Compound & Case & Theory & Remark & Electric quadrupole coupling constant C_Q of the O-17 nucleus [MHz] \\
\hline
amorphous InGaZnO4 quenched at 3 K/ps & O atom (bonded to 2 In and 1 Zn; 3.19 Å from the defect) at interstitial H (charge +1; as a hydroxyl; nearest metals Ga at 2.3 Å, Ga at 2.7 Å, In at 2.8 Å, Zn at 2.9 Å and In at 3.0 Å) & HSE06 on r2SCAN geometries & such values missed their lab check; a learned potential made the glass; includes a lasting rearrangement of the glass & 5.24 \\
amorphous In-Ga-Zn oxide (In:Ga:Zn = 1:3:2) & O atom (bonded to 1 In, 1 Ga and 1 Zn; 3.61 Å from the defect) at an O vacancy (charge +2; the missing O was bonded to 2 In, 1 Ga and 1 Zn; nearest metals In at 2.1 Å, Ga at 2.2 Å, Zn at 2.5 Å, Zn at 3.6 Å and In at 3.6 Å) & HSE06 on r2SCAN geometries & such values missed their lab check; a learned potential made the glass & 4.66 \\
amorphous multicomponent oxide with In, Ga and Zn cations in a mole ratio of 1:1:2 & O atom (bonded to 2 In and 2 Zn; 3.44 Å from the defect) at interstitial H (charge +1; as a hydroxyl; nearest metals Zn at 2.5 Å, Zn at 2.6 Å, Zn at 2.6 Å, Zn at 2.9 Å and Zn at 3.0 Å) & LAK on r2SCAN geometries & such values missed their lab check; a learned potential made the glass; includes a lasting rearrangement of the glass & -2.67 \\
amorphous multicomponent oxide with In, Ga and Zn cations in a mole ratio of 2:1:2 & O atom (bonded to 2 In, 1 Ga and 1 Zn; 2.83 Å from the defect) at interstitial H (charge +1; as a hydroxyl; nearest metals In at 2.5 Å, Ga at 2.7 Å, In at 2.7 Å, In at 2.9 Å and Ga at 2.9 Å) & LAK on r2SCAN geometries & such values missed their lab check; a learned potential made the glass & -2.29 \\